Simulation summary

crystal, system, theory, remark, ε_vert(+2 → +1) − E_VBM of 4H-SiC [eV], lattice relaxation energy following the vertical +2 → +1 transition [eV], mass-weighted displacement ΔQ between charge states +2 and +1 [amu^½ Å]
O vacancy close to the interface between SiO2 and 4H-SiC(1-100), "d = 1.2 Å from interface 2 into a-SiO2, local coordination 2 × Si", HSE06, one site in one model; a metastable level; this method missed its lab check, 1.82, 1.60, 3.9